Calculated properties

baddeleyite-type hafnium oxide, Y–W defect pair (Y_Hf–W_Hf), charge -1, spin 1, about C1 symmetry, nucleus: W with 7 O at 1.99 to 2.19 Å, part of the defect and with the most spin by PBEsol on HSE06 geometries (remark: transition-metal guests' couplings missed their lab check; much of the isotropic part may be the PAW potential's error; the PAW potential made test molecules' isotropic parts too large; the orbital term is left out, and may be large; the isotropic part lacks core polarization) => isotropic ¹⁸³W hyperfine coupling a -109 MHz